When MnAl₂Ga (P4₂/mnm) is calculated with MACE-MPA-0 (machine-learned potential), the elastic stiffness coefficient c44 is 73.70 GPa, the ω_max(Γ) of the simulation cell is 334.7 cm-1, the formation energy referenced to the P42/mnm phases of MnGa₃ and MnAl₃ is -1.211 meV/atom, the isotropic Poisson ratio (VRH) is 0.266, the longitudinal wave speed c_L in a polycrystal is 6.023 km/s and the v_t (polycrystal) is 3.399 km/s.
We ran HSE on the (112̄0) Mg₂Ti₄CN surface (P3̄m1) (7.6 Å film) (remark: doubtful: it includes the strain energy of another functional's geometry) and found that its surface energy is 2.08 J/m^2.
When a neutral As vacancy (site 3 of 3) in Al6PAs5 (C222) (48-atom cell, from the pure elements) is calculated with GGA-PBEsol, the defect formation enthalpy ΔH_f is 3.87 eV.
When BaAg2Bi2 (P-1) is calculated with r2SCAN+rVV10+SOC, the density of electronic states g(E) within roughly 0.4 eV on either side of the Fermi level is 0.272 states/eV per atom.
We ran r²SCAN on the (101̄0) CuIn surface (P6/mmm) (6.1 Å film) and found that its surface energy is 0.98 J/m^2.
When Ag₄Al₇ (P1) is calculated with HSE, the density of electronic states g(E) within roughly 0.4 eV on either side of the Fermi level is 0.264 states/eV per atom.
When the (110) Ca₂LaY surface (P4mm) (7.9 Å film) is calculated with vdW-DF-cx, the work function Φ is 1.75 eV.
We ran DFT-LDA on a two-dimensional (2D) nanosheet of TaMoS₃Se (Cm) (2 layers) (remark: doubtful) and found that its work function Φ is 5.89 eV.
When the (112̄0) RbBrF₂ surface (R3̄m) (6.8 Å film) is calculated with HSE, the mean nearest-neighbour distance is 2.158 Å, the film thickness measured between the outermost atomic centers is 4.407 Å and the shortest interatomic distance d_min is 1.955 Å.
We ran GGA-PBEsol on VNi₂Ru₂Si₃ (P4̄m2) and found that its computed E_g is 0.00 eV.
When the (010) surface of Fe2CoNi3 (Cmmm) (10.4 Å film) is calculated with r²SCAN, the surface energy is 2.58 J/m^2.
When Ba₂TiNbO₆ (P4/mmm) is calculated with r²SCAN, the computed E_g is 0.00 eV.